First-principles data

We ran PBE0-D3(BJ)//ωB97X-D3(BJ) on the metathesis reaction ZrCl4 + In(CH3)3 → Zr(CH3)Cl3 + In(CH3)2Cl in the gas phase (remark: not checked against measurements) and found that its ΔH_rxn at 298 K is 21.5 kJ mol⁻¹. When the gas-phase ligand exchange WF6 + Ga(CH3)3 → W(CH3)F5 + Ga(CH3)2F is calculated with PW6B95-D3(BJ)//ωB97X-D3(BJ) (remark: not checked against measurements), the ΔH_rxn at 298 K is 37.4 kJ mol⁻¹.